Simulation summary

Within r²SCAN, PbZrO3 [I4/mcm] is found to have an n-type DOS effective mass of 0.55 m_0, an effective DOS Nc (T = 300 K) of 1e+19 per cm³, an energy offset of the second conduction band from the first of 1.04 eV, an effective hole mass of 0.84 m_0, a mh* (DOS) of 0.85 m_0 and an effective density of states in the valence band at room temperature of 2e+19 per cm³. Within r²SCAN, PtIn6Ga2O8 [Fm-3m] is found to have an n-type DOS effective mass of 0.14 m_0, an effective DOS Nc (T = 300 K) of 1.3e+18 per cm³, an energy offset of the second conduction band from the first of 3.12 eV, an effective hole mass of 5.5 m_0, a mh* (DOS) of 29 m_0 and an effective density of states in the valence band at room temperature of 3.9e+21 per cm³. RbSrTiCl6 [Cc] was studied in r2SCAN+U+rVV10, where its n-type DOS effective mass equals 10 m_0, its effective DOS Nc (T = 300 K) equals 7.9e+20 per cm³, its splitting between the lowest CB and the next like-spin CB equals 0.00 eV, its ΔE from CBM to opposite-spin CBM equals 0.63 eV, its effective hole mass equals 13 m_0 and its mh* (DOS) equals 5.1 m_0. Within r2SCAN+rVV10, RbKPbS2 [C2/m] is found to have an n-type DOS effective mass of 1.2 m_0, an effective DOS Nc (T = 300 K) of 3.4e+19 per cm³, an energy offset of the second conduction band from the first of 1.53 eV, an effective hole mass of 1.8 m_0, a mh* (DOS) of 4.5 m_0 and an effective density of states in the valence band at room temperature of 2.4e+20 per cm³. Within r²SCAN, EuBi2O4Cl [P4/mmm] is found to have an n-type DOS effective mass of 12 m_0, an effective DOS Nc (T = 300 K) of 1e+21 per cm³, a splitting between the lowest CB and the next like-spin CB of 0.71 eV, an effective hole mass of 6.7 m_0, a mh* (DOS) of 7.0 m_0 and an effective density of states in the valence band at room temperature of 4.7e+20 per cm³. Within r2SCAN+rVV10, C8H7BF4O2Si [P-1] is found to have an n-type DOS effective mass of 11 m_0, an effective DOS Nc (T = 300 K) of 8.5e+20 per cm³, an energy offset of the second conduction band from the first of 0.28 eV, an effective hole mass of 4.5 m_0, a mh* (DOS) of 7.2 m_0 and an effective density of states in the valence band at room temperature of 4.8e+20 per cm³. Within r²SCAN, SnP2O7 [P21/c] is found to have an n-type DOS effective mass of 0.68 m_0, an effective DOS Nc (T = 300 K) of 1.4e+19 per cm³, an energy offset of the second conduction band from the first of 0.54 eV, an effective hole mass of 7.2 m_0, a mh* (DOS) of 8.4 m_0 and an effective density of states in the valence band at room temperature of 6.1e+20 per cm³. Rb2Mn2C12O12·2H2O [P2_1/c] was studied in r2SCAN+rVV10, where its n-type DOS effective mass equals 15 m_0, its effective DOS Nc (T = 300 K) equals 1.5e+21 per cm³, its splitting between the lowest CB and the next like-spin CB equals 0.00 eV, its mh* (DOS) equals 20 m_0, its effective density of states in the valence band at room temperature equals 2.2e+21 per cm³ and its energy separation to the next valence band of the same spin equals 0.00 eV. LiTlSrF6 [P312] was studied in r²SCAN, where its n-type DOS effective mass equals 0.84 m_0, its effective DOS Nc (T = 300 K) equals 1.9e+19 per cm³, its effective hole mass equals 8.6 m_0, its mh* (DOS) equals 13 m_0, its effective density of states in the valence band at room temperature equals 1.1e+21 per cm³ and its energy spacing of the two uppermost valence bands equals 0.00 eV. Within r²SCAN, garnet-type Ca3In2Ge3O12 is found to have an n-type DOS effective mass of 0.35 m_0, an effective DOS Nc (T = 300 K) of 5.2e+18 per cm³, an energy offset of the second conduction band from the first of 2.14 eV, an effective hole mass of 7.3 m_0, a mh* (DOS) of 10 m_0 and an effective density of states in the valence band at room temperature of 8.3e+20 per cm³. NaSi3As3 [Pbam] was studied in r²SCAN, where its n-type DOS effective mass equals 1.8 m_0, its effective DOS Nc (T = 300 K) equals 6e+19 per cm³, its energy offset of the second conduction band from the first equals 0.00 eV, its effective hole mass equals 1.3 m_0, its mh* (DOS) equals 2.4 m_0 and its effective density of states in the valence band at room temperature equals 9.5e+19 per cm³. Sm2UN4 [Pbam] was studied in r²SCAN, where its n-type DOS effective mass equals 5.4 m_0, its effective DOS Nc (T = 300 K) equals 3.1e+20 per cm³, its energy offset of the second conduction band from the first equals 0.00 eV, its effective hole mass equals 1.4 m_0, its mh* (DOS) equals 1.4 m_0 and its effective density of states in the valence band at room temperature equals 4e+19 per cm³. cadmium orthoarsenate (Cd3(AsO4)2) [P-1] was studied in r²SCAN, where its n-type DOS effective mass equals 0.30 m_0, its effective DOS Nc (T = 300 K) equals 4.1e+18 per cm³, its energy offset of the second conduction band from the first equals 3.70 eV, its effective hole mass equals 3.3 m_0, its mh* (DOS) equals 5.5 m_0 and its effective density of states in the valence band at room temperature equals 3.2e+20 per cm³. Within r²SCAN, SrZnPF [P4/nmm] is found to have an n-type DOS effective mass of 0.40 m_0, an effective DOS Nc (T = 300 K) of 6.5e+18 per cm³, an energy offset of the second conduction band from the first of 0.77 eV, an effective hole mass of 0.56 m_0, a mh* (DOS) of 3.4 m_0 and an effective density of states in the valence band at room temperature of 1.6e+20 per cm³. Within r2SCAN+rVV10, BGGSe (BaGa2GeSe6) [C2/c] is found to have an n-type DOS effective mass of 1.1 m_0, an effective DOS Nc (T = 300 K) of 2.7e+19 per cm³, an energy offset of the second conduction band from the first of 0.41 eV, an effective hole mass of 1.2 m_0, a mh* (DOS) of 1.7 m_0 and an effective density of states in the valence band at room temperature of 5.7e+19 per cm³. Zn5SeS4 [P3m1] was studied in r²SCAN, where its n-type DOS effective mass equals 0.19 m_0, its effective DOS Nc (T = 300 K) equals 2.1e+18 per cm³, its energy offset of the second conduction band from the first equals 0.24 eV, its effective hole mass equals 0.97 m_0, its mh* (DOS) equals 1.5 m_0 and its effective density of states in the valence band at room temperature equals 4.4e+19 per cm³. Within r²SCAN, Zr2OS3 [C2/m] is found to have an n-type DOS effective mass of 3.2 m_0, an effective DOS Nc (T = 300 K) of 1.4e+20 per cm³, an energy offset of the second conduction band from the first of 0.11 eV, an effective hole mass of 0.70 m_0, a mh* (DOS) of 0.89 m_0 and an effective density of states in the valence band at room temperature of 2.1e+19 per cm³. MgZnSe2 [P-4m2] was studied in r2SCAN+rVV10, where its n-type DOS effective mass equals 0.17 m_0, its effective DOS Nc (T = 300 K) equals 1.8e+18 per cm³, its energy offset of the second conduction band from the first equals 0.99 eV, its effective hole mass equals 0.94 m_0, its mh* (DOS) equals 2.6 m_0 and its effective density of states in the valence band at room temperature equals 1.1e+20 per cm³. LaHSe [P63/mmc] was studied in r²SCAN, where its n-type DOS effective mass equals 0.43 m_0, its effective DOS Nc (T = 300 K) equals 7e+18 per cm³, its energy offset of the second conduction band from the first equals 0.51 eV, its effective hole mass equals 0.77 m_0, its mh* (DOS) equals 1.8 m_0 and its effective density of states in the valence band at room temperature equals 6e+19 per cm³. La3Ga5NbO14 [C2] was studied in r²SCAN, where its n-type DOS effective mass equals 0.49 m_0, its effective DOS Nc (T = 300 K) equals 8.6e+18 per cm³, its splitting between the lowest CB and the next like-spin CB equals 0.58 eV, its ΔE from CBM to opposite-spin CBM equals 0.13 eV, its effective hole mass equals 20 m_0 and its mh* (DOS) equals 11 m_0. BaSrCa2S4 [Imma] was studied in r2SCAN+rVV10, where its n-type DOS effective mass equals 0.46 m_0, its effective DOS Nc (T = 300 K) equals 7.9e+18 per cm³, its energy offset of the second conduction band from the first equals 0.10 eV, its effective hole mass equals 0.91 m_0, its mh* (DOS) equals 1.2 m_0 and its effective density of states in the valence band at room temperature equals 3.3e+19 per cm³. Within r2SCAN+rVV10, C11H8Cl4N3ORe [P-1] is found to have an n-type DOS effective mass of 5.8 m_0, an effective DOS Nc (T = 300 K) of 3.5e+20 per cm³, an energy offset of the second conduction band from the first of 0.05 eV, an effective hole mass of 9.5 m_0, a mh* (DOS) of 7.9 m_0 and an effective density of states in the valence band at room temperature of 5.6e+20 per cm³. Ho2Te3 [Fddd] was studied in r2SCAN+rVV10, where its n-type DOS effective mass equals 0.88 m_0, its effective DOS Nc (T = 300 K) equals 2.1e+19 per cm³, its energy offset of the second conduction band from the first equals 0.00 eV, its effective hole mass equals 0.47 m_0, its mh* (DOS) equals 0.83 m_0 and its effective density of states in the valence band at room temperature equals 1.9e+19 per cm³. Within r²SCAN, RbTb2CuS4 [Cmcm] is found to have an n-type DOS effective mass of 0.87 m_0, an effective DOS Nc (T = 300 K) of 2e+19 per cm³, an energy offset of the second conduction band from the first of 0.00 eV, an effective hole mass of 1.1 m_0, a mh* (DOS) of 1.4 m_0 and an effective density of states in the valence band at room temperature of 4.1e+19 per cm³.